First-principles data

Within r2SCAN+rVV10 with HSE06 band edges, Pn-3m SiC2N4(100) on Fm-3m KBr(100) is found to have a valence offset (film less substrate) of -0.149 eV and a conduction offset (film less substrate) of -0.102 eV.

Within r2SCAN+rVV10 with HSE06 band edges, R-3m RbLaO2(10-14) on Fd-3m Ge(110) is found to have a valence offset (film less substrate) of -2.06 eV and a conduction offset (film less substrate) of 2.02 eV.